LAK on r2SCAN geometries predicts that an O atom (bonded to 1 In, 2 Ga and 1 Zn; 2.85 Å from the defect) at an O vacancy holding two H (charge +2; as one H on metal and a hydroxyl; the missing O was bonded to 1 In, 1 Ga and 1 Zn; nearest metals Zn at 1.9 Å, Ga at 2.0 Å, In at 2.5 Å, Ga at 2.7 Å and Ga at 3.1 Å) in amorphous InGaZnO4 (a-InGaZnO4) (remark: such values missed their lab check; a learned potential made the glass) has a ¹⁷O NMR quadrupolar coupling parameter C_Q of 3.30 MHz.